Simulation summary

HSE06@PBE gives the (010) surface of Al2GaAs3 in Imm2 (12.2 Å film) a conduction band minimum below the vacuum level of 3.86 eV.
rev-vdW-DF2 predicts that TiSnS2Se2 in P2/m has a density of states within about 0.4 eV of the Fermi energy of 0.335 states/eV per atom.
DFT-r2SCAN gives boron at the carbon position (site 3 of 4) in monoclinic Sn2Si3C4Ge in #8 (1 in 12) a ΔE_sub of -0.81 eV.
DFT-PBEsol predicts that a (010)-oriented film of GaAl2P3 (about 12 Å thick ({110} on the underlying cubic axes), with N for the outermost P) has a conduction band minimum below the vacuum level of 4.03 eV.
MACE-MPA-0 (machine-learned potential) predicts that a neutral Zn-on-Ga antisite in MgZnGa4O8 in F-43m (28-atom cell, from the pure elements) has a formation energy E_f of 2.50 eV.
DFT-PBEsol predicts that a neutral manganese-on-cobalt antisite in cubic MnFeCoSi in #216 (32-atom cell, from the pure elements) (remark: doubtful: it includes the strain energy of another functional's geometry) has a formation energy E_f of 0.09 eV.
DFT (LDA) gives the (11-20) face of hexagonal TiAl in #187 (5.8 Å film) a density of states within about 0.2 eV of the Fermi energy of 0.775 states/eV per atom.
DFT-r2SCAN predicts that the (100) face of tetragonal Sc2Ni2In in #127 (10.6 Å film) (remark: doubtful: it includes the strain energy of another functional's geometry) has an E_surf of 1.58 J m⁻².